Calculated properties

## pristine Cu(111) slab, band of the C-H stretch of CH3 bonded to N (mixed with the symmetric C-H stretch of CH3 bonded to Si; 2 modes per cell) at the reacting site after the step SiMe3(NMe2) → SiMe3* + NMe2*, 0.9 nm² cell
r2SCAN+rVV10 results
remark: not checked against measurements; the product may have lower forms
infrared intensity per cell for polarization perpendicular to the surface: 35 km/mol

## monoclinic gallium(III) oxide, As_Ga, charge +1, spin 1/2, on the Ga site with 4 O at a mean 1.84 Å, about Cs symmetry, nucleus: Ga with 6 O at 1.92 to 2.11 Å, 3.54 Å from the atom with the most spin, mean of 2 alike
HSE results
remark: this charge is never the stable one; the isotropic part lacks core polarization
isotropic hf interaction constant a of ⁶⁹Ga: 52.2 MHz
⁶⁹Ga anisotropic hyperfine parameter b (A∥ = a + 2b): 2.18 MHz

## α-cristobalite SiO2(101) slab with single (Q3) silanols at a coverage of 4.9 nm⁻², C atom (in C4H13N2OZr; bonded to 3 H and N; C-N 1.47 Å; one of 3 alike) of the adsorbed product of the step O-Zr(NMe2)3* + H2O → O-Zr(NMe2)2(OH)* + HNMe2 (earlier: Zr(NMe2)4 binds at O-H and loses NMe2 as HNMe2), coverage 0.61 per nm²
r2SCAN ΔSCF on r2SCAN+rVV10 geometries results
remark: not checked against measurements; the product may have lower forms
C 1s BE shift relative to the average over 8 C atoms with 3 H and one N neighbor in free Zr(NMe2)4 molecules: 0.15 eV
initial-state part of the C 1s shift (relative to C bonded to 3 H and N in gaseous Zr(NMe2)4, a mean over 8 such atoms): 0.67 eV
C 1s CLS, final-state part, vs. C bonded to 3 H and N in Zr(NMe2)4(g), 8-atom average of such atoms: -0.52 eV

## arsenic dangling bond backed by two gallium atoms in the vicinity of the interface of Al2O3 with arsenic-terminated GaAs(001), 0.7 Å into the GaAs from interface 1, the upper As-terminated (001) face of GaAs against Al2O3, total charge 0, reaction: As-H → bare As + H on a nearby anion
r²SCAN results
remark: one path at one site in one model; not checked against measurements
Ea,fwd: 1.53 eV
reverse barrier: 0.26 eV
energy of reaction (final minus initial state): 1.27 eV

## substitutional Mn on the Ru site of the Σ9(221)[1-10] symmetric tilt grain boundary in CsCl-type RuAl, 3.75 solute atoms per nm²
PBEsol + Landauer transport results
remark: the same calculation in r2SCAN missed its lab check on pure metals' clean boundaries; what a magnetic solute adds depends strongly on the functional; may not be converged
spin-up areal resistance: 2.38 fΩ m²
specific resistance for spin-down electrons: 2.48 fΩ m²

## amorphous InGaZnO_x (In/Ga/Zn molar ratio 2/1/3), O atom (bonded to 1 Ga and 3 Zn; 3.15 Å from the defect) at interstitial H (charge +1; as a hydroxyl; nearest metals In at 2.7 Å, In at 2.8 Å, Zn at 2.8 Å, Zn at 2.8 Å and Ga at 3.1 Å)
HSE06 on r2SCAN geometries results
remark: such values missed their lab check; a learned potential made the glass; includes a lasting rearrangement of the glass
nuclear quadrupole coupling constant C_Q of ¹⁷O: 3.65 MHz

## Si(100)-(2×1) with every dimer capped by one NH2 and one H, the NH2 groups aligned on one side of the row, C atom (bonded to 3 H and C; one of 2 alike) of intact adsorbed AlMe2(OiPr), coverage 0.85 per nm²
PBEsol ΔSCF on r2SCAN+rVV10 geometries results
remark: its lab check passed, but had no case like this
binding energy Eb of the carbon 1s level with respect to the vacuum level of the surface without adsorbates (calibrated to one measured line): 288.78 eV

## HfO2/SiO2 dielectric stack on the (001) surface of Si0.75Ge0.25 constrained in plane to the Si lattice constant, Si atom (bonded to 1 H at 1.47 Å, 2 Si at 2.34 to 2.35 Å and 1 Ge at 2.39 Å; bonded to the added H; 4.6 Å into the Si0.75Ge0.25 from the Si0.75Ge0.25/SiO2 interface at the channel's upper face) at a Si vacancy with added 3 H (charge -1; 3.2 Å into the Si0.75Ge0.25 from the Si0.75Ge0.25/SiO2 interface at the channel's upper face) in a stack
r2SCAN ΔSCF on HSE06 geometries results
remark: atoms' shifts narrowly missed their lab check; one small model of the interface; the alloy is an ordered stand-in; the frozen core made Si's shifts 12% too large in test molecules
Si 2p core-level shift relative to the same atom in the defect-free structure: -0.44 eV